First-principles data

Calculations on Zr2Rh2PbBi in P-4m2 with r2SCAN meta-GGA yield an elastic shear modulus of 35 GPa and a Young's modulus of elasticity of 96 GPa. Calculations on Cs2Co2O5 in Cmce with r2SCAN+U yield an average volume per atom of 20.7 Å³ per atom. As measured, SrCdBi2 (I4/mmm) has a density of 8.35 g/cm³ (SrZnBi2 type, single crystal, X-ray density, X-ray diffraction). With r2SCAN+rVV10, we obtain for SrCdBi2 in I4/mmm a density of 8.29 g/cm^3, an energy above the lowest-energy combination of other phases of -17 meV atom⁻¹, a crystal binding energy relative to isolated atoms of 2.69 eV per atom and a DOS(EF) of 0.19 per eV per atom. Calculations on AlCrO3(AsO4) in P1 with r2SCAN meta-GGA yield a formation energy from the elements of -1.94 eV per atom.